{"formula": "Nb2CS2–1L-ZrNCl interface", "xc": "r2SCAN+rVV10", "unrelaxed work of separation [J/m²]": 0.258, "spacing [Å]": 3.315, "work function of the contact [eV]": 5.671, "change of vacuum level on adding the sheet [eV]": -0.096}
{"formula": "W (110)–1L-WS2 interface", "xc": "r2SCAN+rVV10 with HSE06 band edges", "remark": "this method failed a lab check: a barrier's change between two contacts, against spectra", "electron barrier [eV]": 0.767, "hole barrier [eV]": 1.299}
{"formula": "AlN (000-1)/LaZn4 interface", "xc": "r2SCAN with HSE06 band edges", "remark": "this method failed its lab check", "electron barrier [eV]": 2.97, "hole barrier [eV]": 2.64}
{"formula": "strontium zirconium oxide SrZrO3", "sg": "Pnma", "xc": "dielectric-dependent hybrid r2SCAN", "calculated band gap with spin-orbit coupling [eV]": 6.33}
{"formula": "Pb3Zr deposited on amorphous ZrO2", "xc": "DFT-r2SCAN", "remark": "a learned potential made the glass; this method failed a lab check: effective work function on HfO₂", "effective work function [eV]": 3.879}
{"formula": "P4/mmm CoPt(100) on F-43m SiC(110)", "xc": "r2SCAN+rVV10 with HSE06 band edges", "remark": "this method failed a lab check: a barrier's change between two metals on one substrate", "electron barrier [eV]": 0.82, "hole barrier [eV]": 1.40}
{"formula": "I-42d MgGeP2(110) on I-42d MgSiAs2(110)", "xc": "r2SCAN+rVV10 with dielectric-dependent hybrid r2SCAN band edges", "remark": "not checked against measurements", "valence offset (film less substrate) [eV]": -0.35, "conduction offset (film less substrate) [eV]": -0.06}
{"formula": "film of hexagonal PtSb (10-11) on orthorhombic Ba2PdF6 (100)", "xc": "r2SCAN+rVV10 with HSE06 band edges", "remark": "this method failed a lab check: a barrier's change between two metals on one substrate", "electron barrier [eV]": 0.99, "hole barrier [eV]": 3.03}
{"formula": "SnO2-terminated cubic perovskite-type BaSnO3 (001)–Cu3Au (111) interface", "xc": "r2SCAN+rVV10", "remark": "this method failed a lab check: a work of adhesion's change between two substrates", "work of separation [J/m²]": 1.48, "work of adhesion (at most twice the metal's surface energy) [J/m²]": 1.48, "contact angle [degrees]": 95}
{"formula": "hexagonal Zr (10-11)/half-Heusler VFeSb (110) interface", "xc": "r2SCAN+rVV10", "remark": "this method failed a lab check: work of separation", "work of separation [J/m²]": 3.78}
{"formula": "monoclinic ZnSiO3 (100)/rhombohedral Bi2Se3 (0001) interface", "xc": "r2SCAN+rVV10", "work of separation [J/m²]": 0.45, "shortest distance across [Å]": 2.45, "interface dipole [eV]": 1.18}
{"formula": "P63/mmc Ta2GaC(0001) on P-3m1 PtSe2(0001)", "xc": "r2SCAN+rVV10", "work of separation [J/m²]": 2.32, "shortest distance across [Å]": 2.55, "contact potential [eV]": 0.11}
{"formula": "P21/c Ba3As14(010) on P42/mmc PtS(101)", "xc": "r2SCAN+rVV10", "work of separation [J/m²]": 1.20, "shortest distance across [Å]": 2.39, "interface dipole [eV]": -0.40}
{"formula": "Si (110)/NiSi interface, with Sr segregated at the interface", "xc": "r2SCAN with HSE06 band edges", "remark": "this method failed its lab check", "electron barrier [eV]": 0.38, "hole barrier [eV]": 0.74}
{"formula": "film of trigonal Sc2C (01-11) on monoclinic HfO2 (11-1)", "xc": "r2SCAN+rVV10 with HSE06 band edges", "remark": "this method failed a lab check: a barrier's change between two metals on one substrate", "electron barrier [eV]": 1.45, "hole barrier [eV]": 4.21}
{"formula": "AlN (0001)/MnZn3 interface", "xc": "r2SCAN with HSE06 band edges", "remark": "this method failed its lab check", "electron barrier [eV]": 2.51, "hole barrier [eV]": 3.10}
{"formula": "Si (111)/CrSi interface, with Mg segregated at the interface", "xc": "r2SCAN with HSE06 band edges", "remark": "this method failed its lab check", "electron barrier [eV]": 0.45, "hole barrier [eV]": 0.67}
{"formula": "tetragonal SrS2 (001)/trigonal Rb2PtC2 (10-10) heterojunction", "xc": "r2SCAN+rVV10 with HSE06 band edges", "valence offset (film less substrate) [eV]": -1.63, "conduction offset (film less substrate) [eV]": -0.74}
{"formula": "orthorhombic SiSe2 (010)/zinc-blende ZnTe (110) heterojunction", "xc": "r2SCAN+rVV10 with HSE06 band edges", "valence offset (film less substrate) [eV]": -0.94, "conduction offset (film less substrate) [eV]": -0.32}
{"formula": "crystalline Ti3NbN4 deposited on amorphous HfSiO4", "xc": "DFT-r2SCAN", "remark": "a learned potential made the glass", "work function of the parted electrode [eV]": 2.827, "unrelaxed work of separation [J/m²]": 1.197}
{"formula": "tetragonal BaSrTi2O6 (110) [perovskite (100)]/tetragonal PrOBr (001) heterojunction", "xc": "r2SCAN+rVV10 with HSE06 band edges", "remark": "4f levels left out", "valence offset (film less substrate) [eV]": 1.49, "conduction offset (film less substrate) [eV]": -0.58}
{"formula": "PtSr deposited on amorphous HfO2", "xc": "DFT-r2SCAN", "remark": "a learned potential made the glass; this method failed a lab check: effective work function on HfO₂", "effective work function [eV]": 3.439}
{"formula": "tetragonal CdZnTe2 (100) [zincblende (110)]/cubic C (110) interface", "xc": "r2SCAN+rVV10", "shortest distance across [Å]": 2.02}
{"formula": "3C-SiC (110)/VRh interface", "xc": "r2SCAN with HSE06 band edges", "remark": "this method failed its lab check", "electron barrier [eV]": 0.47, "hole barrier [eV]": 1.76}